1. Mg2SnSiAs4 (I-4): PBEsol C13 47.07 GPa, C33 68.49 GPa, C44 34.70 GPa, Poisson's ratio from the Hill-averaged bulk and shear moduli 0.312, polycrystalline P-wave velocity 4.671 km/s, polycrystalline transverse sound velocity 2.440 km/s
2. Cs2K2CdP2 (R-3m): PBEsol C13 9.38 GPa, C33 36.17 GPa, C44 4.68 GPa, Poisson's ratio from the Hill-averaged bulk and shear moduli 0.312, polycrystalline P-wave velocity 2.812 km/s, polycrystalline transverse sound velocity 1.469 km/s
3. Co7Pd4Ni3 (P3m1): PBEsol C13 138.7 GPa, C33 374.4 GPa, C44 61.55 GPa, maximum local spin moment 1.841 μ_B, Poisson's ratio from the Hill-averaged bulk and shear moduli 0.331
4. Hf2RhZn (P4/mmm): PBEsol C13 124.0 GPa, C33 195.4 GPa, C44 56.09 GPa, Poisson's ratio from the Hill-averaged bulk and shear moduli 0.359, polycrystalline P-wave velocity 4.141 km/s, polycrystalline transverse sound velocity 1.943 km/s
5. BaMn2Al9 (P6/mmm): PBEsol C13 42.65 GPa, C33 113.4 GPa, C44 67.01 GPa, maximum local spin moment 1.356 μ_B, Poisson's ratio from the Hill-averaged bulk and shear moduli 0.227
6. Cr2HfVN4 (R3m): PBEsol (remark: doubtful) C13 196.7 GPa, C33 382.3 GPa, C44 184.9 GPa, maximum local spin moment 1.946 μ_B, Poisson's ratio from the Hill-averaged bulk and shear moduli 0.280, polycrystalline P-wave velocity 7.124 km/s
7. HfCo2Ga5 (I4/mmm): PBEsol C13 97.67 GPa, C33 213.2 GPa, C44 83.43 GPa, maximum local spin moment 0.144 μ_B, Poisson's ratio from the Hill-averaged bulk and shear moduli 0.263, polycrystalline P-wave velocity 5.007 km/s
8. BaMoFeP2 (I-4m2): PBEsol C13 66.43 GPa, C33 107.9 GPa, C44 44.08 GPa, maximum local spin moment 1.835 μ_B, Poisson's ratio from the Hill-averaged bulk and shear moduli 0.305, polycrystalline P-wave velocity 4.842 km/s
9. Li2OsCl6 (R-3): rVV10 C13 9.49 GPa, C33 30.44 GPa, C44 6.77 GPa, maximum local spin moment 1.270 μ_B, Poisson's ratio from the Hill-averaged bulk and shear moduli 0.274
10. Cr3Al4 (I4/mmm): PBEsol C13 109.3 GPa, C33 191.2 GPa, C44 142.5 GPa, maximum local spin moment 1.837 μ_B, Poisson's ratio from the Hill-averaged bulk and shear moduli 0.230, polycrystalline P-wave velocity 7.681 km/s
11. MgLaCuP2 (P3m1): PBEsol C13 55.35 GPa, C33 132.9 GPa, C44 41.34 GPa, Poisson's ratio from the Hill-averaged bulk and shear moduli 0.271, polycrystalline P-wave velocity 5.484 km/s, polycrystalline transverse sound velocity 3.072 km/s
12. Li2RaSnSe4 (I-42m): PBEsol C13 22.82 GPa, C33 42.30 GPa, C44 15.28 GPa, Poisson's ratio from the Hill-averaged bulk and shear moduli 0.294, polycrystalline P-wave velocity 3.287 km/s, polycrystalline transverse sound velocity 1.776 km/s
13. CsK2At3 (P-3m1): PBEsol C13 8.77 GPa, C33 13.96 GPa, C44 8.49 GPa, Poisson's ratio from the Hill-averaged bulk and shear moduli 0.300, polycrystalline P-wave velocity 1.898 km/s, polycrystalline transverse sound velocity 1.014 km/s
14. ZrCrGe (P-62m): PBEsol C13 110.7 GPa, C33 187.0 GPa, C44 117.8 GPa, maximum local spin moment 1.786 μ_B, Poisson's ratio from the Hill-averaged bulk and shear moduli 0.252, polycrystalline P-wave velocity 5.998 km/s
15. ZrTiSn (I4/mmm): PBEsol C13 86.02 GPa, C33 215.8 GPa, C44 59.90 GPa, Poisson's ratio from the Hill-averaged bulk and shear moduli 0.321
16. TlCdAsBr6 (P312): PBEsol C13 13.43 GPa, C33 16.09 GPa, C44 7.85 GPa, Poisson's ratio from the Hill-averaged bulk and shear moduli 0.339, polycrystalline P-wave velocity 2.309 km/s, polycrystalline transverse sound velocity 1.141 km/s
17. Co3PdNi (R3m): r2SCAN C13 116.1 GPa, C33 365.9 GPa, C44 72.22 GPa, maximum local spin moment 2.018 μ_B, Poisson's ratio from the Hill-averaged bulk and shear moduli 0.306
18. Mg2Cd3S4Te (R3m): PBEsol C13 36.96 GPa, C33 87.16 GPa, C44 12.41 GPa, Poisson's ratio from the Hill-averaged bulk and shear moduli 0.365, polycrystalline P-wave velocity 4.256 km/s, polycrystalline transverse sound velocity 1.964 km/s
19. Rb2VCl4Br2 (I4/mmm): PBEsol C13 10.22 GPa, C33 17.64 GPa, C44 8.69 GPa, maximum local spin moment 0.979 μ_B, Poisson's ratio from the Hill-averaged bulk and shear moduli 0.294, polycrystalline P-wave velocity 2.513 km/s
20. double perovskite Sr2IrCuO6: PBEsol (remark: not the ground state) C13 109.6 GPa, C33 144.9 GPa, C44 41.86 GPa, maximum local spin moment 1.020 μ_B, Poisson's ratio from the Hill-averaged bulk and shear moduli 0.340, polycrystalline P-wave velocity 5.208 km/s
21. NbCrP (P-62m): PBEsol C13 212.2 GPa, C33 301.5 GPa, C44 160.2 GPa, maximum local spin moment 0.131 μ_B, Poisson's ratio from the Hill-averaged bulk and shear moduli 0.304, polycrystalline P-wave velocity 7.345 km/s
22. Fe6Co (I4/mmm): PBEsol C13 169.1 GPa, C33 314.5 GPa, C44 124.0 GPa, maximum local spin moment 2.589 μ_B, Poisson's ratio from the Hill-averaged bulk and shear moduli 0.300, polycrystalline P-wave velocity 6.405 km/s
23. MgCdZnS3 (P63mc): PBEsol C13 43.80 GPa, C33 108.5 GPa, C44 17.83 GPa, Poisson's ratio from the Hill-averaged bulk and shear moduli 0.350, polycrystalline P-wave velocity 4.967 km/s, polycrystalline transverse sound velocity 2.384 km/s
24. PdAu2In (I-4m2): PBEsol C13 145.4 GPa, C33 175.3 GPa, C44 39.21 GPa, Poisson's ratio from the Hill-averaged bulk and shear moduli 0.417, polycrystalline P-wave velocity 3.577 km/s, polycrystalline transverse sound velocity 1.351 km/s